When Zn3CdS4 (P-4m2) (lattice fixed to that of CdZn3Se4) is calculated with HSE, the mean distance to the nearest neighbour is 2.497 Å and the mean distance from the S site to its 4 nearest neighbours is 2.518 Å.